First-principles data

r2SCAN+U gives MgCeTlBr6 in P-31c, trigonal an unsigned on-site spin magnetic moment (Ce, w/ SOC) of 1.00 Bohr magnetons and a total spin moment (SOC included) of 0.99 μB per formula unit.

r2SCAN+rVV10 predicts that AsTe in C2 has an E_above_hull of 98 meV/atom, an E_coh of 2.69 eV/atom, a density of 5.25 g/cm3 and a formation enthalpy with spin-orbit coupling of 0.092 eV/atom.